Crystal & Symmetry & Case & expt. & Theory & Remark & Result \\
\hline
scheelite-type BaWO4 & I41/a & Cs substituting for Ba, 1 in 4 & - & r²SCAN & - & lattice constant a 5.739 Å; lattice constant c 12.78 Å; mean distance from the doped site to its 8 nearest neighbours 2.954 Å; change in volume per atom 4.186 % \\
AuCa$_2$Pt & Amm2 & - & - & r²SCAN & - & lattice constant a 4.477 Å; lattice constant b 3.955 Å; lattice constant c 10.79 Å; density 8.211 g/cm³; mean distance to the nearest neighbour 2.919 Å; shortest distance between two atoms 2.812 Å \\
Pt$_5$Se$_8$Te$_2$ & P$\bar{1}$ & sulfur dopant on a selenium site (site 1 of 4), 1 in 16 & - & r2SCAN+D3(BJ) & - & lattice constant a 3.785 Å; lattice constant b 8.422 Å; lattice constant c 11.11 Å; mean distance from the doped site to its 3 nearest neighbours 2.425 Å; change in volume per atom -0.234 % \\
CsH$_2$N & - & (110)-oriented film, about 10 Å thick (on the ordered crystal's own axes) & - & PBEsol & - & lattice constant a 6.551 Å; lattice constant b 6.617 Å; height between the outermost atoms 8.584 Å \\
Al$_4$AsGa$_2$Sb$_5$ & Pmm2 & germanium dopant on a gallium site, 1 in 8 & - & r²SCAN & - & lattice constant a 4.304 Å; lattice constant b 12.99 Å; lattice constant c 6.072 Å; mean distance from the doped site to its 4 nearest neighbours 2.674 Å; change in volume per atom 0.590 % \\
HfS$_2$Se$_2$Sn & C2/m & phosphorus dopant on a sulfur site (next to 3 Sn), 1 in 8 & - & r2SCAN+D3(BJ) & - & lattice constant a 25.24 Å; lattice constant b 3.712 Å; lattice constant c 6.411 Å; mean distance from the doped site to its 3 nearest neighbours 2.618 Å; change in volume per atom -0.004 % \\
PtRh$_2$V$_3$ & P4/mmm & - & - & r²SCAN & - & lattice constant a 2.704 Å; lattice constant c 11.16 Å; density 11.26 g/cm³; mean distance to the nearest neighbour 2.651 Å; shortest distance between two atoms 2.637 Å \\
Si$_2$Ti & P3$_2$12 & magnesium dopant on a silicon site, 1 in 18 & - & r²SCAN & - & lattice constant a 4.741 Å; lattice constant c 6.603 Å; mean distance from the doped site to its 10 nearest neighbours 2.744 Å; change in volume per atom 2.148 % \\
Cu$_3$GaLa$_2$ & Fmmm & palladium dopant on a copper site (site 2 of 2), 16.7% Pd & - & r²SCAN & - & lattice constant a 7.959 Å; lattice constant b 8.693 Å; lattice constant c 15.11 Å; mean distance from the doped site to its 3 nearest neighbours 2.583 Å; change in volume per atom 0.710 % \\
Gd2SnS5 & Pbam & Hf substituting for Gd, 1 in 8 & - & PBEsol & - & lattice constant a 7.575 Å; lattice constant b 11.27 Å; lattice constant c 3.792 Å; mean distance from the doped site to its 8 nearest neighbours 2.714 Å; change in volume per atom -0.989 % \\
C$_5$HfNbTi$_3$ & I4mm & yttrium dopant on a hafnium site, 1 in 5 & - & r²SCAN & - & lattice constant a 3.154 Å; lattice constant c 22.13 Å; mean distance from the doped site to its 6 nearest neighbours 2.323 Å; change in volume per atom 1.058 % \\
C15 Co$_2$Y & - & tantalum dopant on an yttrium site, 1 in 8 & - & r²SCAN & - & lattice constant a 7.110 Å; mean distance from the doped site to its 16 nearest neighbours 2.919 Å; change in volume per atom -2.757 % \\
AgSc$_2$Zn & P4/mmm & hafnium dopant on a scandium site, 1 in 16 & - & r²SCAN & - & lattice constant a 3.378 Å; lattice constant c 6.702 Å; mean distance from the doped site to its 14 nearest neighbours 3.102 Å; change in volume per atom -0.190 % \\
Al$_4$As$_5$Ga$_3$P$_2$ & R3m & selenium dopant on an arsenic site (site 1 of 5), 1 in 15 & - & r²SCAN & - & lattice constant a 3.981 Å; lattice constant c 68.08 Å; mean distance from the doped site to its 4 nearest neighbours 2.548 Å; change in volume per atom 0.596 % \\
Nb & - & - & a = 3.3 Å (cubic) & r²SCAN & - & lattice constant a 3.305 Å \\
Pd7Ge & Fm-3m & Sn substituting for Ge, 1 in 4 & - & r²SCAN & - & lattice constant a 7.837 Å; mean distance from the doped site to its 12 nearest neighbours 2.810 Å; change in volume per atom 1.036 % \\
Nb$_3$Ru & P4/mmm & titanium dopant on a niobium site (next to 8 Nb), 1 in 24 & - & r²SCAN & - & lattice constant a 4.553 Å; lattice constant c 3.212 Å; mean distance from the doped site to its 8 nearest neighbours 2.790 Å; change in volume per atom -0.327 % \\
Au$_2$K$_3$NaSb$_2$ & Pm & mercury dopant on a gold site, 1 in 8 & - & r²SCAN & - & lattice constant a 6.201 Å; lattice constant b 6.348 Å; lattice constant c 6.779 Å; mean distance from the doped site to its 2 nearest neighbours 2.803 Å; change in volume per atom 0.767 % \\
B$_4$Co$_4$La & P4$_2$/n & lutetium dopant on a lanthanum site, 1 in 4 & - & r²SCAN & - & lattice constant a 7.025 Å; lattice constant c 3.771 Å; mean distance from the doped site to its 16 nearest neighbours 2.830 Å; change in volume per atom -1.687 % \\
Co$_7$Fe$_5$ & P3m1 & - & - & PBEsol & doubtful & lattice constant a 2.445 Å; lattice constant c 23.86 Å \\
KNa$_2$O$_3$PS & Cm & chlorine dopant on a sulfur site, 1 in 4 & - & HSE06 & - & lattice constant a 7.737 Å; lattice constant b 7.876 Å; lattice constant c 5.540 Å; mean distance from the doped site to its nearest neighbour 2.661 Å; change in volume per atom 1.609 % \\
Fe$_2$O$_9$ScSr$_3$ & P$\bar{3}$m1 & lanthanum dopant on a strontium site (site 2 of 2), 1 in 9 & - & r²SCAN & - & lattice constant a 5.504 Å; lattice constant c 6.743 Å; mean distance from the doped site to its 12 nearest neighbours 2.711 Å; change in volume per atom 0.650 % \\
HfN$_5$Ti$_4$ & I4/mmm & - & - & r²SCAN & - & lattice constant a 3.045 Å; lattice constant c 21.56 Å; density 7.309 g/cm³; mean distance to the nearest neighbour 2.100 Å; shortest distance between two atoms 2.065 Å \\
Au$_4$Ga$_3$La & P4/mmm & lead dopant on a gallium site (5-fold site), 1 in 12 & - & r²SCAN & - & lattice constant a 4.526 Å; lattice constant c 8.028 Å; mean distance from the doped site to its 5 nearest neighbours 2.837 Å; change in volume per atom 2.091 % \\
zinc-blende BeS & F-43m & - & a = 4.86 Å (sphalerite, powder) & HSE06 & - & lattice constant a 4.853 Å \\
Bi$_2$STe$_2$ & P$\bar{1}$ & tin dopant on a bismuth site (3-fold site), 1 in 12 & - & PBEsol & - & lattice constant a 4.271 Å; lattice constant b 6.232 Å; lattice constant c 11.99 Å; mean distance from the doped site to its 3 nearest neighbours 2.648 Å; change in volume per atom -0.922 % \\
Al$_3$CuNb$_2$ & R$\bar{3}$m & silicon dopant on an aluminum site, 1 in 12 & - & r²SCAN & - & lattice constant a 5.113 Å; lattice constant c 11.86 Å; mean distance from the doped site to its 6 nearest neighbours 2.511 Å; change in volume per atom -1.010 % \\
Pd$_2$Pt$_5$Zn & I4/mmm & - & - & r²SCAN & - & lattice constant a 3.896 Å; lattice constant c 15.71 Å \\
zinc-blende BeSe & F-43m & Te substituting for Be, 1 in 27 & - & r²SCAN & - & lattice constant a 5.228 Å; mean distance from the doped site to its 4 nearest neighbours 2.761 Å; change in volume per atom 3.540 % \\
Fe$_3$O$_4$ & Cmcm & phosphorus dopant on an oxygen site (site 2 of 3), 1 in 24 & - & PBEsol & - & lattice constant a 2.708 Å; lattice constant b 9.733 Å; lattice constant c 9.983 Å; mean distance from the doped site to its 4 nearest neighbours 2.151 Å; change in volume per atom 0.702 % \\
AtFr & Pm$\bar{3}$m & - & - & r²SCAN & - & lattice constant a 4.791 Å \\
BiSc$_2$Sn$_3$ & I4$_1$/amd & antimony dopant on a tin site (next to 2 Bi, 6 Sc and 4 Sn), 1 in 12 & - & r²SCAN & - & lattice constant a 4.300 Å; lattice constant c 32.12 Å; mean distance from the doped site to its 12 nearest neighbours 3.340 Å; change in volume per atom 0.213 % \\